Computed values

At the r2SCAN+rVV10 level, lead incorporated on the aluminum sublattice in Al₄AsSb₃ (P4̄3m, no. 215) (alloy with an ordered atomic arrangement) shows a shortest Pb–Sb bond length, q = -1 of 2.94 Å and an off-center displacement of Pb (charge state -1) of 0.32 Å.